[r2SCAN] zinc indium sulfide Zn5In2S8 [No. 119]: volume = 21.6 Å³ per atom
[r²SCAN+rVV10] niobium palladium selenide Nb2Pd3Se8 [No. 55]: shear modulus = 20 GPa, Young's modulus = 51 GPa
[HSE06] AlZnAsSe [No. 160]: computed least direct gap = 2.43 eV
[r²SCAN+rVV10] LaCu2In2 [P4/nmm], (001) surface: surface energy = 1.35 J/m²
[r²SCAN+U] sodium copper oxide Na4CuO3 [No. 9]: free path beyond which half of the heat is carried at 300 K by the Boltzmann equation in r2SCAN+U = 1.6 nm, share of the heat-carrying phonons' scattering that is by four-phonon collisions at 300 K by the Boltzmann equation in r2SCAN+U = 26.0 %
[r2SCAN] ThSiO4 [I41/amd], (100) surface: surface energy = 0.91 J/m²
[r2SCAN] CuBe2GaS4 [I-42m]: lattice thermal conductivity along a at 300 K by the Boltzmann equation in r2SCAN = 21.30 W/(m K), lattice thermal conductivity along b at 300 K by the Boltzmann equation in r2SCAN = 21.30 W/(m K), lattice thermal conductivity along c at 300 K by the Boltzmann equation in r2SCAN = 17.55 W/(m K), free path beyond which half of the heat is carried at 300 K by the Boltzmann equation in r2SCAN = 176.7 nm, mean lattice thermal conductivity with one isotope of each element at 300 K by the Boltzmann equation in r2SCAN = 20.49 W/(m K), share of the heat-carrying phonons' scattering that is by four-phonon collisions in r2SCAN at 300 K = 10.3 %
[r2SCAN] intermetallic Mg3MnRh4(010) surface [No. 47]: surface energy = 1.79 J/m²
[r2SCAN] intermetallic TaMo2Be2(111) surface [No. 127]: work function = 4.54 eV
[r2SCAN] Al2Ag2Te3Se(11-1) surface [No. 5]: surface energy = 0.33 J/m²
[r²SCAN+rVV10] lanthanum telluride La2Te5 [No. 63]: formation energy = -1.42 eV per atom
[r2SCAN] intermetallic La2YIr [No. 62]: net magnetic moment = 0.11 μB per atom